At the r2SCAN+rVV10 level, one Li atom on free-standing graphene with a divacancy whose 4 rim atoms each carry one H (at the transition state for passing through) (remark: the spin state depends on the k-mesh) shows a Hirshfeld moment of Li of 0.02 μB and a net spin moment of 0.99 μB.